Calculated properties

Within HSE12s+SOC, an ultrathin sheet of Y2CI2 (P-3m1, No. 164) (2 layers thick) is found to have an electron affinity of 4.50 eV.
Silicon substituting for oxygen (SiO) (next to 1 Al and 2 W) in WAlO4 (Cmmm, No. 65) (6.25% Si doping) was studied in DFT-r2SCAN (remark: doubtful: the average over energy may be far from the value at the Fermi level itself, and can even change the other way), where its density of states within about 0.4 eV of the Fermi level equals 0.082 states/eV per atom.
Within DFT-HSE06, As substituting for Ge in FrAlGe (P4/nmm) (1 in 8) is found to have a density of states within about 0.4 eV of the Fermi level of 0.101 states/eV per atom.
Within vdW-DF-C09, titanium substituting for gallium (TiGa) in InGaAsSb (P3m1, No. 156) (substitution level 1/9) (remark: doubtful: the moment doesn't fit the electron count, so bands are partly filled on this k-mesh) is found to have a net spin moment of the cell of 0.750 μB and a largest spin moment on one atom of 0.735 μB.
Within DFT-HSE06, Ti2PtAl3 (Cmmm, No. 65) (remark: doubtful: it includes the strain energy of another functional's geometry) is found to have an energy of formation of -0.76 eV/atom.
The (11-20) surface of Y3C (R-3m) (7.1 Å film) was studied in DFT-r2SCAN, where its mean distance to the nearest neighbour equals 2.556 Å, its distance between the film's outermost nuclei equals 5.483 Å and its shortest distance between two atoms equals 2.263 Å.
Sr2Ca2SiGe3N4 (Pm, No. 6) was studied in HSEsol (remark: doubtful: it includes the strain energy of another functional's geometry), where its energy of mixing from SrCaGe2N2 and SrCaSi2N2 in the P21/m structure equals 6.036 meV/atom.
The (100) surface of Co2AgCu (I4/mmm) (7.1 Å film) was studied in vdW-DF, where its density of states within about 0.2 eV of the Fermi level equals 1.244 states/eV per atom, its spin polarisation near the Fermi level equals -78.58 % and its largest spin moment on one atom equals 1.852 μB.
Within DFT (LDA), a PdZn3(111) slab (Pm-3m, No. 221) (4.4 Å slab) (remark: doubtful) is found to have a density of states within about 0.2 eV of the Fermi level of 0.434 states/eV per atom.
Within rev-vdW-DF2, a neutral calcium vacancy (VCa) in Ca2Pt4Ga3Al (P-4m2, No. 115) (supercell size: 30 atoms) is found to have a density of states within about 0.4 eV of the Fermi level of 0.411 states/eV per atom.
Within MACE-MPA-0 (machine-learned potential), TaNbW4 (P-3m1, No. 164) is found to have a volume of 16.7 Å³/atom.
a RhCo2Al4(11-20) slab (R-3m, No. 166) (10.2 Å slab) was studied in HSE12, where its calculated band gap equals 0.00 eV.
Within SevenNet-0 (machine-learned potential), aluminum substituting for zinc (AlZn) (5-fold site) in Sr3Ag3Zn8 (C2/m, No. 12) (substitution level 1/16) is found to have a substitution energy of -0.12 eV.
Within SevenNet-l3i5 (machine-learned potential), an Au3Ag2In(11-20) slab (P-6m2, No. 187) (8.9 Å slab) is found to have a surface energy of 0.60 J/m2.
Within BLYP, MnGa2O4 (Fd-3m, No. 227) (remark: not the ground state) is found to have a calculated band gap of 0.73 eV.
Within r2SCAN+D3(BJ)-ATM, a neutral sulfur vacancy (VS) (next to 3 Sn) in SnPt2S2Se4 (P3m1, No. 156) (supercell size: 36 atoms) is found to have a calculated gap between filled and empty levels of 0.027 eV.
La7Pt28Al19Sn2 (P-1, No. 2) (middle dopant pair) was studied in DFT-r2SCAN, where its shortest distance between the two Sn atoms equals 4.257 Å.
Si substituting for Al in Ti3Ir2NiAl3 (P-62m) (1 in 9) was studied in DFT-HSE06, where its density of states within about 0.4 eV of the Fermi level equals 0.178 states/eV per atom.
Within HSEsol, Ti6In2N (P4/mmm, No. 123) is found to have a density of states within about 0.4 eV of the Fermi level of 0.785 states/eV per atom.
Tin substituting for niobium (SnNb) in Nb2C (P-3m1, No. 164) (substitution level 1/18) was studied in DFT-r2SCAN, where its density of states within about 0.4 eV of the Fermi level equals 0.382 states/eV per atom.
a Zr2ZnN(001) slab (Cmcm, No. 63) (6.6 Å slab) was studied in DFT-HSE06, where its calculated band gap equals 0.00 eV.
Within DFT-PBEsol, a neutral Mo-on-Zr antisite (site 2 of 2) in Hf2Zr2MoC5 (R3m) (30-atom cell, from the pure elements) is found to have a defect formation energy of 1.86 eV.
Neutral antimony on the yttrium site (SbY) in YNi4Sb2 (P42/mnm, No. 136) (supercell size: 28 atoms, reference: pure elements) was studied in r2SCAN+SOC (remark: doubtful: it includes the strain energy of another functional's geometry), where its defect formation energy equals 4.49 eV.
CsRbLi2Cd2Te4 (C222, No. 21) was studied in DFT-PBEsol, where its energy of formation equals -0.87 eV/atom.